Simulation summary

[PBEsol] Mg diffusion along the Σ5 (210)[001] symmetric tilt grain boundary in fcc Cu (remark: the same calculation in r2SCAN missed its lab check; may depend on the cell's width): migration barrier of the Mg interstitial or interstitialcy (along [1-20]) = 1.51 eV